| compound | symmetry | system | functional | remark | result | lab value |
|---|---|---|---|---|---|---|
| HfCrRuAl | F-43m | Mo substituting for Cr, 1 in 8 | HSE06 | - | computed largest gap near EF 0.261 eV; computed gap between the highest occupied and lowest unoccupied levels 0.261 eV; total spin magnetic moment of the cell 24 μB; highest spin magnetic moment among all atomic sites 3.437 μB | - |
| EuHBr | P4/nmm, #129 | - | LDA+U | - | computed largest gap near EF 1.589 eV; computed gap between the highest occupied and lowest unoccupied levels 1.589 eV | - |
| CrNiF₆ | R3̄, #148 | - | N12-SX | doubtful | computed largest gap near EF 2.555 eV | - |
| TeO2 | Ima2 | S substituting for O (site 2 of 3), 1 in 32 | HISS | - | computed largest gap near EF 3.841 eV; computed gap between the highest occupied and lowest unoccupied levels 3.841 eV | undoped TeO2 (α, P41212): optical gap = 3.75 eV |
| MgZn₂Te₃ | Cmc2₁, #36 | - | HSE06 | - | computed largest gap near EF 2.438 eV; computed gap between the highest occupied and lowest unoccupied levels 2.438 eV | - |
| La₂BiFeO₆ | R3, #146 | - | HSE06 | doubtful: two programs disagree under PBEsol | computed largest gap near EF 3.302 eV; computed gap between the highest occupied and lowest unoccupied levels 3.302 eV; highest spin magnetic moment among all atomic sites 4.188 μB | - |
| Mg₃Ga₂GeO₈ | Cm, #8 | neutral missing O atom (VO) (site 8 of 8), 28 atoms/cell | HSE06 | - | computed largest gap near EF 1.811 eV; computed gap between the highest occupied and lowest unoccupied levels 1.408 eV | - |
| Mg₂CuGaSe₄ | I4̄2m, #121 | I atom occupying a Se lattice site (ISe), sublattice concentration 1/20 | r2SCAN+D3(BJ)-ATM | - | computed largest gap near EF 1.003 eV; computed gap between the highest occupied and lowest unoccupied levels 0.000 eV | - |
| ordered AlP₀.₄As₀.₄Sb₀.₂ | Cm, #8 | Te atom occupying a P lattice site (TeP) (site 1 of 2), sublattice concentration 1/10 | HSE06 | - | computed largest gap near EF 1.451 eV; computed gap between the highest occupied and lowest unoccupied levels 0.000 eV | - |
| CdInAlSe₄ | I4̄, #82 | S atom occupying a Se lattice site (SSe), sublattice concentration 1/20 | HSE06 | - | computed largest gap near EF 2.385 eV; computed gap between the highest occupied and lowest unoccupied levels 2.385 eV | - |
| Li2MnSiO4 | Pmn21 | neutral O vacancy (site 3 of 3), 32-atom cell | PBEsol | - | computed largest gap near EF 1.714 eV; computed gap between the highest occupied and lowest unoccupied levels 1.714 eV | - |
| InGa3Se4 | - | sheet | r2SCAN+rVV10 | - | computed largest gap near EF 2.289 eV; computed gap between the highest occupied and lowest unoccupied levels 2.289 eV | - |
| K2ZnF4 | I4/mmm | neutral O interstitial, 35-atom cell | r2SCANh | - | computed largest gap near EF 5.303 eV; computed gap between the highest occupied and lowest unoccupied levels 5.303 eV | - |
| ordered AlP₀.₁₂₅As₀.₆₂₅Sb₀.₂₅ | Pm, #6 | - | RS-DDH | - | computed largest gap near EF 1.549 eV; computed gap between the highest occupied and lowest unoccupied levels 1.549 eV | - |
| wurtzite ZnO | P63mc | - | LDA | - | computed largest gap near EF 0.740 eV; computed gap between the highest occupied and lowest unoccupied levels 0.740 eV | band gap = 3.3 eV (adamantine, 300 K) |
| ordered In₀.₇₅Al₀.₂₅Sb | Amm2, #38 | neutral antisite Al on the In sublattice (AlIn) (site 2 of 2), 32 atoms/cell | DD-RSH-CAM | - | computed largest gap near EF 0.590 eV; computed gap between the highest occupied and lowest unoccupied levels 0.590 eV | - |
| ordered inverse spinel Mg₂TiO₄ | - | W atom occupying a Ti lattice site (WTi), sublattice concentration 1/4 | HSE06 | - | computed largest gap near EF 3.262 eV; computed gap between the highest occupied and lowest unoccupied levels 1.544 eV; total spin magnetic moment of the cell 2 μB; highest spin magnetic moment among all atomic sites 1.359 μB | - |
| Na₂MnP₂O₇ | P1̄, #2 | Cd atom occupying a Na lattice site (CdNa) (5-fold site), sublattice concentration 1/8 | HSE06 | - | computed largest gap near EF 2.087 eV; computed gap between the highest occupied and lowest unoccupied levels 1.450 eV; highest spin magnetic moment among all atomic sites 4.470 μB | - |
| tetragonal BaTiO₃ | P4mm, #99 | Hf atom occupying a Ti lattice site (HfTi), 25% Hf doping | r2SCAN | - | computed largest gap near EF 2.499 eV; computed gap between the highest occupied and lowest unoccupied levels 2.499 eV | undoped BaTiO3 (tetragonal, P4mm): band gap = 3.2 eV |
| ordered Cd₀.₇₅Zn₀.₂₅S₀.₂₅Se₀.₇₅ | Pm, #6 | - | LDA | - | computed largest gap near EF 0.539 eV; computed gap between the highest occupied and lowest unoccupied levels 0.539 eV | - |
| Mg₂GeO₄ | Fd3̄m, #227 | Pb atom occupying a Ge lattice site (PbGe), sublattice concentration 1/8 | r2SCAN50 | - | computed largest gap near EF 8.036 eV; computed gap between the highest occupied and lowest unoccupied levels 8.036 eV | Mg2GeO4 (spinel, Fd-3m): optical gap = 5.1 eV (film, spectroscopic ellipsometry) |
| ZnGaAlS4 | I-4 | Au substituting for Zn, 1 in 5 | SCAN+rVV10 | - | computed largest gap near EF 2.228 eV; computed gap between the highest occupied and lowest unoccupied levels 0.208 eV | - |
| ScZn₂BiO₆ | R3, #146 | neutral antisite Sc on the Zn sublattice (ScZn) (site 1 of 2), 40 atoms/cell | HSE06 | - | computed largest gap near EF 2.611 eV; computed gap between the highest occupied and lowest unoccupied levels 0.952 eV; total spin magnetic moment of the cell 1 μB; highest spin magnetic moment among all atomic sites 0.183 μB | - |
| CuAsO₄ | C2/c, #15 | neutral missing O atom (VO) (site 1 of 2), 36 atoms/cell | PBEsol | - | computed largest gap near EF 0.851 eV; computed gap between the highest occupied and lowest unoccupied levels 0.851 eV | - |
| Sr₃Mg₂Cu₂As₄ | P3̄m1, #164 | - | rSCAN | - | computed largest gap near EF 0.567 eV; computed gap between the highest occupied and lowest unoccupied levels 0.567 eV | - |
| LiBaSb | P6₃/mmc, #194 | - | HISS | - | computed largest gap near EF 1.321 eV; computed gap between the highest occupied and lowest unoccupied levels 1.321 eV | - |
| GaAl₂P₂As | I4̄m2, #119 | Pb atom occupying an Al lattice site (PbAl), 25% Pb doping | WC | - | computed largest gap near EF 0.371 eV; computed gap between the highest occupied and lowest unoccupied levels 0.000 eV | - |
| Sr₂AgO₂Br | R3̄m, #166 | Pb atom occupying an Ag lattice site (PbAg), sublattice concentration 1/4 | CAM-B3LYP | doubtful | computed largest gap near EF 3.337 eV | - |
| MgIn₂GeO₆ | R3, #146 | neutral missing Mg atom (VMg), 40 atoms/cell | r2SCAN | - | computed largest gap near EF 2.458 eV; computed gap between the highest occupied and lowest unoccupied levels 0.108 eV | - |
| AgC₄N₃ | Ima2, #46 | Cl atom occupying a N lattice site (ClN) (site 2 of 2), sublattice concentration 1/12 | LDA | - | computed largest gap near EF 1.690 eV; computed gap between the highest occupied and lowest unoccupied levels 1.690 eV | - |
| MgCoCuO₄ | Imma, #74 | neutral missing Co atom (VCo), 28 atoms/cell | HSE06 | doubtful: the run may have ended in a false, metastable or unconverged electronic or spin state | computed largest gap near EF 0.578 eV; computed gap between the highest occupied and lowest unoccupied levels 0.000 eV; highest spin magnetic moment among all atomic sites 1.113 μB | - |
| ordered In₀.₁₂₅Ga₀.₃₇₅Al₀.₅Se | P3m1, #156 | - | rVV10 | - | computed largest gap near EF 0.749 eV; computed gap between the highest occupied and lowest unoccupied levels 0.749 eV | - |